DFT results

HISS predicts that a (11-20) film of CaLa2Ir (about 8 Å thick (on the ordered crystal's own axes)) has a work function of 2.88 eV.
HSE06 gives a (001)-oriented surface of AuZn in P213 (10.0 Å thick layer) a work function of 4.60 eV.